First-principles data

According to r2SCAN+rVV10, a (10-13) slab of AlMgB4 (P6/mmm, No. 191) has a specific surface energy of 2.46 J/m^2.

According to r²SCAN, Fe4Th3CeSi4 (P4mm, No. 99) (remark: the magnetic order is undecided) has a largest atomic magnetic moment of 0.99 Bohr magnetons, a saturation magnetization of 0.04 T, an absolute spin polarisation at the Fermi level of 54 % and an E(lowest non-FM order) − E(FM) of -3 meV per magnetic atom.

At the r²SCAN level, a (1 1 0) slab of LaSiO3 (P2_1/c, No. 14) shows a specific surface energy of 0.55 J/m^2.

At the r2SCAN+rVV10 level, Ga24Th10RbCs4 (Pmm2, No. 25) (remark: the magnetic order is undecided) shows a largest atomic magnetic moment of 0.07 Bohr magnetons, a saturation magnetization of 0.01 T and an absolute spin polarisation at the Fermi level of 1 %.

At the r²SCAN level, L12 PtNi3 shows a ρ of 12.97 g cm⁻³, a formation energy ΔE_cp relative to the most competing phases of -10 meV per atom, a cohesive energy of the solid of 4.98 eV per atom and a density of states at the Fermi level of 1.28 per eV per atom.

According to r2SCAN+rVV10, Nb3HfS2 (P4mm, No. 99) has a formation energy of -0.94 eV per atom.

At the r²SCAN level, Ta2LuB6 (R-3m, No. 166) shows a formation energy of -0.81 eV per atom.

According to a search for surface states (r2SCAN+rVV10), Pb4Ca2SrS7 (C2/m, No. 12) (face: (3 1 1)) has a theoretical electronic gap of the surface of 2.09 eV.

At the r²SCAN level, Nb2CsO5 (Pnma, No. 62) shows a compression modulus of 67 GPa.

At the r²SCAN level, Fe2CoSi3 (Cmmm) shows a ρ of 6.83 g cm⁻³, a formation energy ΔE_cp relative to the most competing phases of 84 meV per atom, a cohesive energy of the solid of 4.95 eV per atom and a density of states at the Fermi level of 0.32 per eV per atom.

According to r²SCAN, a (1 0 0) slab of tetragonal TiSrO3 (I4/mcm, No. 140) has a r2SCAN E_ads(CH4, molecular) of -0.15 eV.

At the r2SCAN+D4 level, Fr3SbTe3 (C2/c) shows a magnetization M of 0.00 μB/atom.

At the r²SCAN level, a (1 1 2) slab of Sn2Co (I4/mcm, No. 140) shows a work function φ of 4.44 eV.

According to r²SCAN, Al2Pd (I4/mmm, No. 139) has a ρ of 5.95 g cm⁻³, a formation energy ΔE_cp relative to the most competing phases of 83 meV per atom, a cohesive energy of the solid of 4.35 eV per atom and a density of states at the Fermi level of 0.21 per eV per atom.

According to HSE, BeAl2SiO6 (C2) has a theoretical minimum direct energy gap of 7.01 eV.

According to r²SCAN, Ta2HfY2Ge4 (P2_1, No. 4) has a formation energy of -0.77 eV per atom.

According to r²SCAN, In2Ru2Hf (I4/mmm, No. 139) has a volume per atom of 17.7 Å^3/atom.

At the r2SCAN+U+rVV10 level, Ni(NO3)2 (P21/c) shows a largest atomic magnetic moment of 1.70 Bohr magnetons, a saturation magnetization of 0.00 T and an E(lowest non-FM order) − E(FM) of -1 meV per magnetic atom.

At the r²SCAN level, ZrV2O7 (Pa-3) shows a magnetization M of 0.00 μB/atom.

According to r2SCAN+rVV10, Al2In2PtPd7 (Pm, No. 6) has a formation energy of -0.68 eV per atom.

At the r2SCAN+rVV10 level, RbBaPdTaO6 (F-43m) shows a shear modulus G of 113 GPa and a tensile modulus of 279 GPa.

At the r²SCAN level, a (1 0 3) slab of Pt2Rh3Ni (P4/mmm, No. 123) shows a specific surface energy of 2.01 J/m^2.

According to r²SCAN, Pt2IrNi2 (R-3m, No. 166) has a volume per atom of 13.5 Å^3/atom.

At the r2SCAN+rVV10 level, RuP4O11 (P-1, No. 2) shows a volume per atom of 12.4 Å^3/atom.